Computed values

Calculations on CoNi3Cu2 (100) (space group Pmn21) (6.2 Å thin film) with hybrid DFT (HSE06) (remark: doubtful) yield a vacuum work function of 4.27 eV. Calculations on arsenic incorporated on the antimony sublattice in Na2AuSb (space group Cmcm) (1 of 8 replaced) with DFT (r2SCAN) yield a unit cell dimension a of 9.194 Å, a b lattice parameter of 7.490 Å, a unit-cell edge length c of 5.854 Å, an average bond length at the dopant site (2 nearest neighbors) of 2.518 Å and a ΔV_atom/V_atom of -1.551 %. With DFT (r2SCAN), we obtain for zinc incorporated on the lead sublattice in pyrite-type lead dioxide (25% Zn-doped) a net magnetic moment of the simulation cell (spin only) of 2.016 μ_B and a largest local magnetic moment (spin contribution) of 0.343 μ_B. Calculations on AgSn5 (space group Fmmm) with optB86b-vdW yield a near-Fermi-level density of states (DOS, window half-width ≈ 0.4 eV) of 0.457 states/eV per atom. Calculations on gadolinium niobate (GdNbO4) (space group C2/c) with mBEEF yield a largest local magnetic moment (spin contribution) of 6.823 μ_B. Calculations on the (001) surface of ZrCoSi (space group Pnma) (10.6 Å film) with DFT (LDA) yield a near-Fermi-level density of states (DOS, window half-width ≈ 0.2 eV) of 0.883 states/eV per atom. Calculations on mercury incorporated on the aluminum sublattice (site 1 of 2) in ordered Ga0.25Al0.75P (space group Pmm2) (1 of 12 replaced) with hybrid DFT (HSE06) (remark: doubtful: it includes the strain energy of another functional's geometry) yield an energy of substitution of 3.03 eV. Calculations on Zr4Co (010) (space group Ibam) (18.9 Å thin film) with N12 yield a vacuum work function of 3.23 eV. Calculations on Zr4Cd2O (space group P-1) with DFT (r2SCAN) yield a unit cell dimension a of 3.308 Å, a b lattice parameter of 6.169 Å, a unit-cell edge length c of 7.211 Å, a density of 7.399 g cm⁻³, an average nearest-neighbor distance of 2.423 Å and a ⟨d_NN⟩ for Cd of 2.743 Å. With DFT (r2SCAN), we obtain for ordered ZnS0.8Se0.2 (100) (space group I-4m2) (5.7 Å thin film) a surface energy σ of 0.55 J m-2. With hybrid DFT (HSE06), we obtain for Cs2BaCd2Se4 (010) (space group C2/m) (8.9 Å thin film) a valence band maximum below the vacuum level of 4.48 eV. With HSE12s+SOC, we obtain for the (11-20) surface of PbSnO3 (space group R-3) (10.9 Å film) a valence band maximum below the vacuum level of 7.06 eV. Calculations on Mn3B2 (101) (space group P4/mbm) (7.7 Å thin film) with HISS yield a calculated energy gap of 0.00 eV. With DFT (r2SCAN), we obtain for Ni substituting for Ru in Ca2RuIr3Si4 (space group P-4m2) (1 in 4) an energy of substitution of 0.43 eV. With PET-OMat-S (machine-learned potential), we obtain for the (101) surface of InGa2Sn (space group P4/nmm) (12.3 Å film) a surface energy σ of 0.36 J m-2. With DFT (r2SCAN), we obtain for magnesium incorporated on the platinum sublattice (site 2 of 2) in FePt3 (space group P4/mmm) (1 of 24 replaced) an energy of substitution of -1.01 eV.